CsRbMg$_{3}$SiAs$_{4}$ [P2, #3] (sheared by +1.5% between the [010] and [100] axes) was studied in r2SCAN, where its strain energy equals 0.538 meV per atom and its shear stress equals 0.411 GPa.
BaInGa$_{3}$ [I-4m2, #119] (+3% (001) biaxial strain) was studied in HSE06, where its lowest q = 0 optical phonon frequency ν$_{opt}$ (minus sign if imaginary) equals 47.74 cm⁻¹.
Within GFN1-xTB (tight binding), tungstenite (tungsten disulphide) [P6$_{3}$/mmc, #194] ((0001) biaxial strain, ε$_{∥}$ = +2%, ε$_{⊥}$ = 0) (remark: doubtful: it relaxed to a cell whose proportions differ from the given one's by over 8%) is found to have a strain energy of 10.01 meV per atom and an average in-plane stress (tensile positive) of 4.513 GPa.
Within HSE06, Ba$_{2}$Sr$_{2}$P$_{2}$O [I4/mmm, #139] (+1% (001) biaxial strain) is found to have an a of 4.912 Å, a unit-cell edge length c of 16.69 Å, a mass density of 4.354 g/cm³, an average nearest-neighbour interatomic distance of 2.815 Å, a d$_{min}$(Sr–first shell) of 2.456 Å and a distance from Sr to its farthest first-shell neighbor of 2.456 Å.
Within optB88-vdW, BaSrPb$_{4}$Te$_{6}$ [C2/m, #12] (-1.2% [010] uniaxial strain) is found to have a theoretical lowest direct bandgap of 1.339 eV.
Within WC, PtAu$_{2}$Zn$_{3}$ [P4/mmm, #123] is found to have a density of electronic states g(E) within roughly 0.2 eV on either side of the Fermi level of 0.297 states/eV per atom.
Within r2SCAN, Pd$_{3}$Cu [Pmm2, #25] (remark: without LO-TO splitting) is found to have a highest phonon wavenumber at q = 0 (without LO–TO splitting) of 227 cm⁻¹.
HgSbP [R3m, #160] was studied in PBEsol, where its elastic constant C$_{44}$ equals 4.90 GPa, its VRH Poisson's ratio equals 0.355, its v$_{L}$ (polycrystal) equals 2.184 km/s, its polycrystalline transverse sound velocity equals 1.036 km/s and its θ$_{D}$ from elastic constants equals 118.9 K.
SrAlF$_{6}$ [Fm-3m, #225] was studied in r2SCAN, where its mean atomic volume equals 18.6 Å³/atom.
AlBP$_{2}$ [R3m, #160] (sheared by +2.4% between the [1-100] and [0001] axes) was studied in B3LYP, where its theoretical lowest direct bandgap equals 2.862 eV.
ZrV$_{2}$N$_{3}$ [R32, #155] was studied in SCAN+rVV10, where its density of electronic states g(E) within roughly 0.4 eV on either side of the Fermi level equals 0.453 states/eV per atom.
AlBNP [Pmc2$_{1}$, #26] was studied in r2SCAN, where its θ$_{D}$ from elastic constants equals 831.7 K.
Within HSE06, LaNiGe [P4/nmm, #129] is found to have a density of electronic states g(E) within roughly 0.2 eV on either side of the Fermi level of 0.566 states/eV per atom.
Ba$_{2}$SrZn [P4/mmm, #123] was studied in PBEsol, where its incompressibility equals 15 GPa.
Within MACE-MPA-0 (machine-learned potential), Ga$_{2}$AlAs$_{2}$Sb$_{5}$ [R3m, #160] is found to have a G$_{H}$ of 8.66 GPa, an aggregate Young's modulus Y (VRH) of 24.13 GPa, an elastic constant C$_{11}$ of 49.38 GPa, an elastic constant C$_{12}$ of 40.40 GPa, an elastic constant C$_{13}$ of 24.75 GPa and an elastic constant C$_{33}$ of 60.14 GPa.
In2Al3PAs4 [I-4m2] (+3.6% shear strain between [001] and [100]) was studied in PBEsol, where its lowest q = 0 optical phonon frequency ν$_{opt}$ (minus sign if imaginary) equals 46.50 cm⁻¹.
Within HSE06, In3Al2P3As2 [R3m] (remark: without LO-TO splitting) is found to have a highest phonon wavenumber at q = 0 (without LO–TO splitting) of 441 cm⁻¹.
Within HSE06, SnSiO4 [I-4] (-2.4% uniaxial strain along [100]) is found to have a theoretical lowest direct bandgap of 5.447 eV, a strain energy of 1.723 meV per atom and a uniaxial stress (+ tensile, − compressive) of -0.908 GPa.
MgHg2Be2S5 [Imm2] was studied in PBEsol (remark: doubtful), where its mean electronic dielectric constant ε$_{∞}$ equals 7.047 and its static refractive index n(0) averaged over directions equals 2.655.
W$_{2}$Al [I4/mcm, #140] was studied in MS2, where its density of electronic states g(E) within roughly 0.4 eV on either side of the Fermi level equals 0.664 states/eV per atom.
Within rev-vdW-DF2, K$_{2}$GeClBr$_{3}$ [Immm, #71] is found to have a formation enthalpy of -1.53 eV atom⁻¹.
TaCoGe [P4/nmm] was studied in r2SCAN, where its density of electronic states g(E) within roughly 0.2 eV on either side of the Fermi level equals 0.364 states/eV per atom.
Within BEEF-vdW, Ca$_{3}$MgAg$_{2}$ [P4/mmm, #123] is found to have a mean atomic volume of 28.4 Å³/atom.
Within LDA (VWN), NbPd$_{2}$Zn$_{3}$ [P4mm, #99] is found to have a density of electronic states g(E) within roughly 0.2 eV on either side of the Fermi level of 0.499 states/eV per atom.